Computed values

With DFT (PBE), we obtain for Ti2GeO6 (C2) (remark: doubtful) an electron effective mass of 1.69 electron masses.
Calculations on a neutral Si vacancy in LaMnSi (P4/nmm) (24-atom cell, from the pure elements) with DFT (PBEsol) yield a formation energy of 3.54 eV.
Calculations on an ultrathin sheet of Sc2SeS2 with HSE06 hybrid DFT yield an ionization energy of 6.97 eV.
Calculations on the (010) facet of Na3AlGeSe (Ima2) (20.6 Å slab) with PBEsol+D3(BJ) yield an electron affinity of 1.64 eV.
Calculations on the (010) facet of HfZrO4 (HZO) (P2_1/m) (5.4 Å slab) with DFT (PBEsol) yield an electron affinity of 2.79 eV.
Calculations on MgZnO2 (R-3m) with DFT-LDA yield a formation energy of -2.43 eV per atom.
With DFT (PBE), we obtain for the (110) surface of ZnTe (F-43m) (8.7 Å film) a surface energy of 0.24 J/m². Experiment gives the (110) surface of ZnTe (F-43m) a surface energy of 0.56 J/m² ((110) face, fracture energy, fracture experiments).
With DFT-LDA, we obtain for N substituting for O in K3AuO (Pm-3m) (1 in 7) (remark: doubtful: it includes the strain energy of another functional's geometry) a substitution energy of 5.24 eV.